CrTi2MoN4 (R3m), on the lattice of CrTi2ZrN4 / DFT (PBEsol) / density of states within about 0.2 eV of the Fermi energy: 0.506 states/eV per atom / DOS spin polarization near EF: 4.87 % / max. atomic spin moment ms: 2.140 μB
Sc6LuGaO (F-43m), on the lattice of Y6LuGaO / rMS-RPBEl / density of states within about 0.2 eV of the Fermi energy: 0.868 states/eV per atom
monoclinic Ta₄VW (C2/m), +1.5% shear deformation between [010] and [001] / DFT-LDA / density of states within about 0.2 eV of the Fermi energy: 1.240 states/eV per atom
orthorhombic MnFe₃PdPt₅ (Pmm2) / DFT (PBEsol) (remark: not the ground state) / density of states within about 0.2 eV of the Fermi energy: 0.874 states/eV per atom / DOS spin polarization near EF: -19.35 % / shear modulus (VRH average): 90.44 GPa / aggregate Young's modulus Y (VRH): 237.9 GPa / max. atomic spin moment ms: 3.626 μB / ν (Hill average): 0.315
rhombohedral Hf₂Ti₂NbN₅ (R3̄m) / HISS / density of states within about 0.2 eV of the Fermi energy: 0.253 states/eV per atom
CoNiAg2 (P-6m2) / HSE06 hybrid DFT (remark: doubtful: the cell isn't fully relaxed) / density of states within about 0.2 eV of the Fermi energy: 0.303 states/eV per atom / DOS spin polarization near EF: -18.26 % / max. atomic spin moment ms: 1.975 μB
trigonal Ti₃MoAl₂ (P3̄m1), uniaxial strain ε = -0.75% along [0001] / r2SCAN+rVV10 (remark: doubtful: the average over energy may be far from the value at the Fermi level itself, and can even change the other way) / density of states within about 0.2 eV of the Fermi energy: 0.395 states/eV per atom
tetragonal MnPt₄Ni₃ (I4/mmm) / r2SCAN meta-GGA / density of states within about 0.2 eV of the Fermi energy: 0.799 states/eV per atom / DOS spin polarization near EF: -54.50 % / max. atomic spin moment ms: 3.938 μB
TiAl3-type Pd3In (I4/mmm), +2.4% shear strain between [100] and [001] / DFT (PBEsol) / density of states within about 0.2 eV of the Fermi energy: 0.441 states/eV per atom / average vF: 5.904 10⁵ m/s / strain energy per atom: 2.530 meV atom⁻¹ / shear stress: 2.130 GPa
monoclinic Mo₂TiSe₃Te₃ (Cm) / HSE06 hybrid DFT / density of states within about 0.2 eV of the Fermi energy: 0.190 states/eV per atom
tetragonal Cr₅Ir (P4/mmm), under an applied pressure of 2 GPa / DFT (PBEsol) (remark: doubtful: the average over energy may be far from the value at the Fermi level itself, and can even change the other way) / density of states within about 0.2 eV of the Fermi energy: 1.016 states/eV per atom
rhombohedral Mo₂SnC (R3m) / r2SCAN meta-GGA / density of states within about 0.2 eV of the Fermi energy: 0.674 states/eV per atom / average vF: 4.125 10⁵ m/s
hexagonal MgAuP (P6₃/mmc) / HSE06 hybrid DFT / density of states within about 0.2 eV of the Fermi energy: 0.077 states/eV per atom
TiScBr6 (R-3), on the lattice of TiGaBr6 / r2SCAN meta-GGA (remark: doubtful: the run may have ended in a false, metastable or unconverged electronic or spin state) / density of states within about 0.2 eV of the Fermi energy: 0.591 states/eV per atom
orthorhombic Mn₃FeZn₂Al₂ (Fmmm) / r2SCAN meta-GGA / density of states within about 0.2 eV of the Fermi energy: 0.435 states/eV per atom / DOS spin polarization near EF: -34.30 % / shear modulus (VRH average): 74.64 GPa / aggregate Young's modulus Y (VRH): 184.9 GPa / max. atomic spin moment ms: 3.275 μB / ν (Hill average): 0.239
trigonal ZnSiSe (P3m1), under an applied pressure of 1 GPa / DFT (PBEsol) / density of states within about 0.2 eV of the Fermi energy: 0.307 states/eV per atom / average vF: 9.227 10⁵ m/s
tetragonal UNiP₂ (P4/nmm) / r2SCAN meta-GGA / density of states within about 0.2 eV of the Fermi energy: 0.803 states/eV per atom / DOS spin polarization near EF: 72.65 % / max. atomic spin moment ms: 2.111 μB
monoclinic HfAu₄Zn (C2/m) / HISS / density of states within about 0.2 eV of the Fermi energy: 0.230 states/eV per atom
orthorhombic V₂Au₂Al₃Ga (Fmmm) / r2SCAN meta-GGA / density of states within about 0.2 eV of the Fermi energy: 0.444 states/eV per atom
orthorhombic PtCu₆ (Fmmm), cell parameters taken from CoCu₆ / r2SCAN meta-GGA / density of states within about 0.2 eV of the Fermi energy: 0.315 states/eV per atom
CrB-type tantalum monoboride, -0.5% (001) biaxial strain / DFT (PBEsol) / density of states within about 0.2 eV of the Fermi energy: 0.205 states/eV per atom / average vF: 6.695 10⁵ m/s / strain energy per atom: 1.315 meV atom⁻¹ / average in-plane stress (σxx + σyy)/2 (tensile > 0): -3.229 GPa
tetragonal PbPd₆Bi (P4/mmm) / DFT (PBEsol) (remark: doubtful) / density of states within about 0.2 eV of the Fermi energy: 0.447 states/eV per atom
tetragonal MgZrAg (P4/nmm) / HSE06 hybrid DFT / density of states within about 0.2 eV of the Fermi energy: 0.281 states/eV per atom / shear modulus (VRH average): 42.47 GPa / aggregate Young's modulus Y (VRH): 105.8 GPa / elastic stiffness constant C11: 127.4 GPa / elastic stiffness constant C12: 36.93 GPa / elastic stiffness constant C13: 53.93 GPa
orthorhombic ScCu₃O₆ (Cmmm), uniaxial strain ε = -1.5% along [010] / TPSS / density of states within about 0.2 eV of the Fermi energy: 0.662 states/eV per atom